formula & symmetry & case & functional & remark & hafnium-177 hyperfine interaction tensor eigenvalue closest to zero [MHz] & intermediate-magnitude principal value of the ¹⁷⁷Hf hyperfine tensor [MHz] & ¹⁷⁷Hf principal hyperfine coupling constant (largest in magnitude) [MHz] \\
\hline
polar orthorhombic hafnium oxide & Pca2$_{1}$ & F–Zr complex ($\mathrm{F_{O}}$–$\mathrm{Zr_{Hf}}$), charge 0, spin 1/2, on the O site with 3 Hf at a mean 2.10 Å, about C1 symmetry, nucleus: Hf with 7 O at 2.06 to 2.25 Å, 3.22 Å from the atom with the most spin & DFT-HSE06 & hardly checked against measurements for such a metal; the electron may be partly the host's own; the isotropic part lacks core polarization & -3.46 & -12.0 & -14.6 \\